{"compound": "Y6GaSb2", "space_group": "P31m", "system": "neutral Sb vacancy, 27-atom cell", "method": "TM", "DOS within ~0.4 eV of E_F [states/eV per atom]": 1.339}
{"compound": "Sc3Hf9Al22Ga2", "space_group": "P1, triclinic", "system": "intermediate pair", "method": "HSE06", "DOS within ~0.4 eV of E_F [states/eV per atom]": 0.274}
{"compound": "MgZr3C2", "space_group": "P6_3/mmc, hexagonal", "method": "HISS", "DOS within ~0.4 eV of E_F [states/eV per atom]": 0.369}
{"compound": "ScMn4Al8", "space_group": "I4/mmm, tetragonal", "method": "rSCAN", "DOS within ~0.4 eV of E_F [states/eV per atom]": 0.579}
{"compound": "PdNiZn5", "space_group": "P4/mmm, tetragonal", "system": "neutral zinc self-interstitial, 28-site supercell", "method": "PBEsol", "DOS within ~0.4 eV of E_F [states/eV per atom]": 0.334}
{"compound": "TaMoS2Se2", "space_group": "P3m1, trigonal", "system": "neutral molybdenum self-interstitial, 36-site supercell", "method": "r2SCAN", "remark": "doubtful: the cells may differ in a second way, such as a distortion that only some of them made, so their differences needn't come from the stated change", "DOS within ~0.4 eV of E_F [states/eV per atom]": 0.402}
{"compound": "La4Pt3Zn", "space_group": "Pmm2", "method": "r²SCAN+SOC", "DOS within ~0.4 eV of E_F [states/eV per atom]": 0.755}
{"compound": "β1-Cu3Al", "space_group": "Fm-3m, cubic", "system": "silver-for-copper substitution (next to 8 Cu), substitution level 1/24", "method": "PBEsol", "DOS within ~0.4 eV of E_F [states/eV per atom]": 0.274}